| Formula | Space group | System | Theory | Remark | Result |
|---|---|---|---|---|---|
| MgY | P-6m2, No. 187 | neutral Mg antisite on the Y site (next to 12 Y), 24-atom cell | r2SCAN | - | average DOS within approximately ±0.4 eV of the Fermi level 1.045 states/eV per atom |
| Mo2WC3 | R32, No. 155 | - | optB86b-vdW | - | average DOS within approximately ±0.4 eV of the Fermi level 0.202 states/eV per atom; mixing energy relative to WC and MoC in the P-6m2 structure -0.372 meV per atom |
| RhCuAl2 | Pmm2, No. 25 | - | PBEsol | - | average DOS within approximately ±0.4 eV of the Fermi level 0.314 states/eV per atom |
| SnSi2CGe2 | Cm, No. 8 | Bi substituting for Sn (next to 2 C), 25% Bi | PBEsol | - | average DOS within approximately ±0.4 eV of the Fermi level 0.231 states/eV per atom |
| NbW3S3Se5 | Pm, No. 6 | - | PBE+D3(BJ) | - | average DOS within approximately ±0.4 eV of the Fermi level 0.249 states/eV per atom |
| TaNb2N3 | Pmn21, No. 31 | S substituting for N (next to 5 Nb and 1 Ta), 16.7% S | AM05 | - | average DOS within approximately ±0.4 eV of the Fermi level 0.202 states/eV per atom |
| Hf2Zr2N3 | R3m, No. 160 | O substituting for N (next to 6 Hf), 1 in 12 | PBE | doubtful | average DOS within approximately ±0.4 eV of the Fermi level 0.405 states/eV per atom |
| BaZn2P2 | I4/mmm, No. 139 | - | WC | - | average DOS within approximately ±0.4 eV of the Fermi level 0.101 states/eV per atom |